Computed values

r2SCAN predicts that an H atom (of a hydroxyl; nearest O at 0.996 and 1.74 Å; its O has Zn at 2.12 Å (which has 4 O), Zn at 2.13 Å (4 O), In at 2.21 Å (6 O)) at interstitial H (charge +1; as a hydroxyl; nearest metals Zn at 2.5 Å, In at 2.6 Å, Zn at 2.6 Å, In at 2.8 Å and In at 3.0 Å) in low-density amorphous InGaZnO4 (4.75 g/cm³) (remark: such values missed their lab check, which had only other elements; a learned potential made the glass) has a quadrupolar coupling C_Q(²H) of 0.204 MHz and a η_Q of 0.06.